First-principles data

C8H32B6CrO2 in P21/c, under 6 GPa by optB88-vdW (remark: not the ground state; doubtful: the run may have ended in a false, metastable or unconverged electronic or spin state) → net magnetic moment μ 0.04 μB per atom